Formula, Space group, Method, Result
Sc3Al5, #63, r²SCAN, intraband plasma frequency 3.58 eV; RMS Fermi velocity 4.25 ×10⁵ m/s; λ × ρ0 17.2 ×10⁻¹⁶ Ω m²; minimum unscreened plasma frequency 3.19 eV; maximum plasma energy ħω_p 3.91 eV; ρλ along the most favorable axis 14.5 ×10⁻¹⁶ Ω m²
MgGa12Al6, #166, r²SCAN, intraband plasma frequency 5.85 eV; RMS Fermi velocity 8.21 ×10⁵ m/s; λ × ρ0 12.6 ×10⁻¹⁶ Ω m²; minimum unscreened plasma frequency 4.51 eV; maximum plasma energy ħω_p 6.42 eV; ρλ along the most favorable axis 10.8 ×10⁻¹⁶ Ω m²
YHf2Ir2, #139, r²SCAN, intraband plasma frequency 3.26 eV; RMS Fermi velocity 3.48 ×10⁵ m/s; λ × ρ0 17.2 ×10⁻¹⁶ Ω m²; minimum unscreened plasma frequency 3.15 eV; maximum plasma energy ħω_p 3.47 eV; ρλ along the most favorable axis 15.5 ×10⁻¹⁶ Ω m²
ZnInGa4, #12, r²SCAN, intraband plasma frequency 6.81 eV; RMS Fermi velocity 9.90 ×10⁵ m/s; λ × ρ0 11.2 ×10⁻¹⁶ Ω m²; minimum unscreened plasma frequency 6.02 eV; maximum plasma energy ħω_p 7.94 eV; ρλ along the most favorable axis 8.68 ×10⁻¹⁶ Ω m²
Sc5MgZn3, #193, r²SCAN, intraband plasma frequency 2.30 eV; RMS Fermi velocity 2.05 ×10⁵ m/s; λ × ρ0 20.7 ×10⁻¹⁶ Ω m²; minimum unscreened plasma frequency 2.14 eV; maximum plasma energy ħω_p 2.58 eV; ρλ along the most favorable axis 17.2 ×10⁻¹⁶ Ω m²
TiMo2B2, #127, r²SCAN, intraband plasma frequency 2.98 eV; RMS Fermi velocity 4.26 ×10⁵ m/s; λ × ρ0 24.6 ×10⁻¹⁶ Ω m²; minimum unscreened plasma frequency 2.84 eV; maximum plasma energy ħω_p 3.25 eV; ρλ along the most favorable axis 22.1 ×10⁻¹⁶ Ω m²
Sr2Au6GaSn, #59, r²SCAN, intraband plasma frequency 3.96 eV; RMS Fermi velocity 6.73 ×10⁵ m/s; λ × ρ0 23.2 ×10⁻¹⁶ Ω m²; minimum unscreened plasma frequency 3.42 eV; maximum plasma energy ħω_p 4.63 eV; ρλ along the most favorable axis 18.7 ×10⁻¹⁶ Ω m²
Ni14AlSi, #123, r²SCAN, intraband plasma frequency 4.20 eV; RMS Fermi velocity 2.45 ×10⁵ m/s; λ × ρ0 9.96 ×10⁻¹⁶ Ω m²; minimum unscreened plasma frequency 3.78 eV; maximum plasma energy ħω_p 4.40 eV; ρλ along the most favorable axis 9.24 ×10⁻¹⁶ Ω m²
SrMg2Au2, #123, r²SCAN, intraband plasma frequency 6.11 eV; RMS Fermi velocity 7.94 ×10⁵ m/s; λ × ρ0 11.7 ×10⁻¹⁶ Ω m²; minimum unscreened plasma frequency 5.79 eV; maximum plasma energy ħω_p 6.71 eV; ρλ along the most favorable axis 10.3 ×10⁻¹⁶ Ω m²
TaFe5, #216, r²SCAN, intraband plasma frequency 3.96 eV; RMS Fermi velocity 3.66 ×10⁵ m/s; λ × ρ0 12.0 ×10⁻¹⁶ Ω m²; current spin polarization 12 %
Y3ScSb2, #71, r²SCAN+rVV10, intraband plasma frequency 2.84 eV; RMS Fermi velocity 3.03 ×10⁵ m/s; λ × ρ0 20.6 ×10⁻¹⁶ Ω m²; minimum unscreened plasma frequency 2.22 eV; maximum plasma energy ħω_p 3.30 eV; ρλ along the most favorable axis 15.6 ×10⁻¹⁶ Ω m²
Ti4Mn5Al, #123, r²SCAN, intraband plasma frequency 3.95 eV; RMS Fermi velocity 3.18 ×10⁵ m/s; λ × ρ0 11.0 ×10⁻¹⁶ Ω m²; minimum unscreened plasma frequency 2.10 eV; maximum plasma energy ħω_p 4.60 eV; ρλ along the most favorable axis 8.23 ×10⁻¹⁶ Ω m²